{"compound": "NH2 adsorbed on Mo(321) already carrying 12.6 NH adsorbates per square nanometre", "system": "1.11 nm² cell", "method": "rev-vdW-DF2", "nearest surface Mo distance from adsorbate N [angstrom]": 2.17, "d(N–H) in the adsorbate [angstrom]": 1.02}